DFT results

With RPBE//r2SCAN+rVV10, we obtain for the ligand transfer F* + SiCl3(CH3) → Cl* + SiFCl2(CH3), which hands Cl to a top Hf atom (originally bonded to 6 F) on (100)-oriented HfF₄ surface (1.52 nm² cell) (remark: not checked against measurements) an energy of the most strongly bound state found (relative to the separated reactants) of 0.20 eV and a reaction energy (from the most strongly bound state found to the separated products) of -0.29 eV.
Calculations on the ligand transfer F* + SiHCl(CH3)2 → Cl* + SiHF(CH3)2, which hands Cl to a top Mg atom (originally bonded to 5 F) on (110)-oriented MgF₂ surface (1.58 nm² cell) with HSE06-D3(BJ)//r2SCAN+rVV10 (remark: not checked against measurements) yield an energy of the most strongly bound state found (relative to the separated reactants) of -1.36 eV.
With rev-vdW-DF2//r2SCAN+rVV10, we obtain for the ligand transfer F* + TiCl4 → Cl* + TiFCl3, which hands Cl to a top Hf atom (originally bonded to 5 F and 3 O; already with 1 Cl in place of as many F) on HfO₂(1̄11) (monoclinic, fluorinated surface, 18.3 F/nm²) (1.31 nm² cell) (remark: not checked against measurements; the starting surface has a lower form; the surface is metastable, as it has a lower form) an energy of the most strongly bound state found (relative to the separated reactants) of -0.75 eV.
With rev-vdW-DF2//r2SCAN+rVV10, we obtain for the ligand transfer F* + Ga(NMe2)3 → NMe2* + GaF(NMe2)2, which hands NMe2 to a top Zn atom (originally bonded to 4 F and 1 O) on fluorinated wurtzite ZnO(10-10), with 11.9 F per nm² (1.34 nm² cell) (remark: not checked against measurements; its electronic state is in doubt; the surface is metastable, as it has a lower form) an energy of the most strongly bound state found (relative to the separated reactants) of -2.33 eV and a reaction energy (from the most strongly bound state found to the separated products) of 1.55 eV.
With r2SCAN+rVV10, we obtain for the ligand transfer F* + Al(CH3)3 → CH3* + AlF(CH3)2, which hands CH3 to a top Al atom (originally bonded to 5 F) on amorphous AlF₃ (1.39 nm² cell) (remark: not checked against measurements; one site of one small amorphous model) an energy of the most strongly bound state found (relative to the separated reactants) of -2.58 eV and a reaction energy (from the most strongly bound state found to the separated products) of 2.36 eV.
With RPBE//r2SCAN+rVV10, we obtain for the ligand transfer F* + GeCl4 → Cl* + GeFCl3, which hands Cl to a top Ga atom (originally bonded to 3 F and 2 O) on fluorinated β-Ga2O3(010), with 11.6 F per nm² (1.37 nm² cell) (remark: not checked against measurements; the surface is metastable, as it has a lower form) an energy of the most strongly bound state found (relative to the separated reactants) of 0.27 eV.